With HSE12, we obtain for LiIn2PS2 in I-4m2 a theoretical minimum direct band gap of 2.448 eV.
With PET-OMat-S+D3(BJ) (machine-learned potential), we obtain for silver copper indium telluride (AgCuIn2Te4) in I-4 (at 4 GPa) a V/N of 29.4 A^3/atom.
Calculations on barium tantalum oxide (Ba5Ta4O15) in P-3m1 with hybrid DFT (HSE06) yield a theoretical minimum direct band gap of 4.554 eV.
With vdW-DF3-opt1, we obtain for rubidium potassium gold antimonide (RbK4AuSb2) in R-3m a V/N of 35.7 A^3/atom.